Calculated properties

Crystal	Space group	System	Theory	Remark	Result
Mg6Ir4ZnCdSi4	Cm, No. 8	-	optPBE-vdW	doubtful: it includes the strain energy of another functional's geometry	ΔH_f -0.5 eV atom⁻¹
Ca3MnGa3Ge2	P-62m, No. 189	(10-10) face, slab thickness = 6.0 Å	r²SCAN	-	E_surf 1.1 J/m^2